DFT results

At the one-shot HSE06 on r2SCAN+rVV10 orbitals and geometries level, a free-standing (110) film of 8 cation layers cut from monoclinic (P21/c) HfO2 (with 3 HF taken up on each face per 38 Å² cell) (remark: not checked against measurements) shows a surface energy (mean of both faces, relative to the crystal and free HF at 0 K) of -0.9 J m⁻², an energy with respect to the bulk monoclinic (P21/c) phase and isolated HF at 0 K of -254.1 meV per cation and an average adsorption energy E_ads per HF molecule, referenced to the clean slab (negative if favourable) of -1.872 eV.

According to r2SCAN+rVV10, a free-standing (100) film of 10 cation layers cut from tetragonal (P42/nmc) ZrO2 (indexed on a 3.6 × 3.6 × 5.2 Å cell, bare) (remark: not checked against measurements; it may have no barrier to the lower form; only metastable) has a surface energy (mean of both faces) of 1.9 J m⁻², a ΔE_tot w.r.t. the bulk P21/c phase of 494.6 meV per cation, an E − E_min (E_min: lowest energy found for this film) of 55 meV per cation and a magnitude of the vacuum potential step across the slab of 0.00 eV.

At the r2SCAN on r2SCAN+rVV10 geometries level, a free-standing (100) film of 5 cation layers cut from polar orthorhombic (Pca21) Hf0.5Zr0.5O2 (polar axis c, Hf and Zr in alternate planes, bare) (remark: not checked against measurements) shows a surface energy (mean of both faces) of 1.6 J m⁻², a ΔE_tot w.r.t. the bulk P21/c phase of 559.5 meV per cation, a total energy of the corresponding bulk phase relative to the bulk m-phase (P21/c) of 54.6 meV per cation and a vacuum level on the side the polarization points toward minus that on the opposite side of -0.13 eV.

According to r2SCAN on r2SCAN+rVV10 geometries, a Pbcn TiO2 (001) slab model (α-PbO2 prototype, 10 cation layers, no substrate) (bare slab, Miller indices for a 4.5 × 5.5 × 4.9 Å cell) (remark: not checked against measurements) has a surface energy (mean of both faces) of 1.3 J m⁻² and a magnitude of the vacuum potential step across the slab of 0.00 eV.

At the r2SCAN+rVV10//rev-vdW-DF2 level, the (111) surface of Si2Zr (Cmcm, #63) (outer planes as cut: Zr/Si/Si2/Si at depths of 0.0/0.1/0.9/1.7 Å, axes: 3.7 × 14.8 × 3.7 Å) (remark: not checked against measurements) shows a surface energy of 1.9 J m⁻².

At the LDA on r2SCAN+rVV10 geometries level, a free-standing (100) film of 3 cation layers cut from body-centred tetragonal (P42/mnm) AlN (bare slab, Miller indices for a 5.3 × 5.3 × 3.1 Å cell) (remark: not checked against measurements) shows a surface energy (mean of both faces) of 1.7 J m⁻², an excess energy over wurtzite bulk (P63mc) of 669.8 meV per cation, an energy of the crystal that it was cut from relative to the bulk wurtzite (P63mc) phase of 81.2 meV per cation and a magnitude of the vacuum potential step across the slab of 0.00 eV.

At the RPBE//rev-vdW-DF2 level, the (10-11) surface of Pd2Si (P-62m, #189) (outer planes as cut: Si/Pd/Pd/Pd at depths of 0.0/0.2/0.7/1.0 Å) (remark: not checked against measurements) shows a surface energy (at mid-range chemical potentials) of 1.3 J m⁻².

According to LDA on r2SCAN+rVV10 geometries, a free-standing wurtzite (P6_3mc) ZnO(11-20) slab with 10 cation layers (HF coverage of 1 per 29 Å² on each side) (remark: not checked against measurements) has a surface energy (mean of both faces, relative to the crystal and free HF at 0 K) of 0.4 J m⁻², an E_rel (refs. bulk P63mc WZ and free HF, 0 K) of 66.0 meV per cation and an average adsorption energy E_ads per HF molecule, referenced to the clean slab (negative if favourable) of -1.554 eV.

According to one-shot HSE06 on r2SCAN+rVV10 orbitals and geometries, a free-standing (110) film of 5 cation layers cut from zinc blende (F-43m) GaN (bare slab, Miller indices for a 4.5 × 4.5 × 4.5 Å cell) (remark: not checked against measurements) has a surface energy (mean of both faces) of 1.9 J m⁻², an excess energy over wurtzite bulk (P63mc) of 712.8 meV per cation and an energy of the crystal that it was cut from relative to the bulk wurtzite (P63mc) phase of 17.9 meV per cation.

According to r2SCAN+rVV10 on rescaled PBEsol geometries, the (3 2 -1) free surface of Mo (Im-3m, #229) (vicinal to (110), no surface reconstruction) (remark: not checked against measurements) has a surface energy of 3.6 J m⁻².

According to RPBE//rev-vdW-DF2, the (111) surface of HfSi (Pnma, #62) (outer planes as cut: Si/Hf/Si/Hf at depths of 0.0/0.7/0.8/1.1 Å, axes: 6.9 × 3.8 × 5.2 Å) (remark: not checked against measurements) has a surface energy of 1.6 J m⁻².

According to RPBE on rescaled PBEsol geometries, the (3 -1 1) free surface of AlNi (Pm-3m, #221) (unreconstructed, vicinal to Al-ended (100), lowest-energy edge termination in PBEsol at midway chemical potentials, whose least coordinated atom is Al with 7 neighbours, with 1 fewer Al atom per period than the crystal and its terraces would have) (remark: not checked against measurements) has a surface energy (chemical potentials midway between the pure elements' limits) of 1.8 J m⁻².

According to LDA on r2SCAN+rVV10 geometries, a free-standing fluorite-type CeO2 (Fm-3m) nanosheet with (110) faces and 8 cation layers (under -2% biaxial strain, clean surfaces) (remark: not checked against measurements) has a surface energy (mean of both faces, relative to the equally strained crystal) of 1.3 J m⁻², an energy relative to the bulk cubic (fluorite, Fm-3m) phase without strain of 414.0 meV per cation, an energy of the equally strained crystal that it was cut from relative to the bulk cubic (fluorite, Fm-3m) phase without strain of -2.7 meV per cation and a magnitude of the vacuum potential step across the slab of 0.00 eV.

According to DFT-PBEsol, the (110) surface of Si2W (C11b structure, unreconstructed) (remark: not checked against measurements) has a surface energy of 2.6 J m⁻².

At the LDA on rescaled PBEsol geometries level, the (335) surface of Cu (Fm-3m, #225) (vicinal to (111), no surface reconstruction) (remark: not checked against measurements) shows a surface energy of 2.0 J m⁻². Measurements on Cu (Fm-3m) find a mean surface energy of 1.7 J/m² (approximate, solid-vapour).